Calculated properties

Formula & System & Functional & Remark & Result \\
\hline
pristine RuAl(110) & ordered monolayer of the phosphonic acid C6H6F9O3P (R-PO(OH)2 → RPO3H* + ½ H2, R = 1H,1H,2H,2H-perfluorohexyl), Γ = 2.66 molecules nm⁻², 1/cell & rev-vdW-DF2 & not checked against measurements; r2SCAN+rVV10's magnetism here may be an artefact & reaction energy per molecule (from the uncoated surface and the gas, negative if favourable) -2.21 eV; reaction energy per area (from the uncoated surface and the gas, negative if favourable) -5.9 eV/nm²; work function of the uncoated surface 4.95 eV \\
bare MgO(100) & ordered monolayer of the thiol C6H6S (R-SH → RS* + H*, R = phenyl, H* on a surface anion), 4.55 molecules per nm², 2 per cell & BEEF-vdW on rev-vdW-DF2 geometries & not checked against measurements; protons moved, so the layer isn't quite the equation's product & reaction energy per molecule (from the uncoated surface and the gas, negative if favourable) -0.50 eV \\
bare (110)-oriented tantalum surface & ordered monolayer of the sulfonic acid C10H5F17O3S (R-SO3H → RSO3* + ½ H2, R = 1H,1H,2H,2H-perfluorodecyl), Γ = 3.72 molecules nm⁻², 2/cell & optB88-vdW on rev-vdW-DF2 geometries & not checked against measurements & reaction energy per molecule (from the uncoated surface and the gas, negative if favourable) -3.74 eV \\
bare tetragonal SrTiO3(001), SrO-ended & ordered monolayer of the phosphonic acid C10H6F17O3P (R-PO(OH)2 → RPO3H* + H*, R = 1H,1H,2H,2H-perfluorodecyl, H* on a surface anion), Γ = 1.65 molecules nm⁻², 1/cell & rev-vdW-DF2 & not checked against measurements; protons moved, so the layer isn't quite the equation's product & reaction energy per molecule (from the uncoated surface and the gas, negative if favourable) -3.95 eV; reaction energy per area (from the uncoated surface and the gas, negative if favourable) -6.5 eV/nm² \\